Calculated properties

HSE06 predicts that Ti on B's site in BN (F-43m) (charge -1, spin 1, about Td symmetry, nucleus: B with 4 N at 1.56 to 1.57 Å, 4.42 Å from the atom with the most spin, mean of 24 alike) (remark: in a test radical the isotropic part was over 25% off the all-electron value) has an isotropic hyperfine parameter a for ¹¹B of 0.24 MHz and a b(¹¹B) (A∥ = a + 2b) of 0.27 MHz.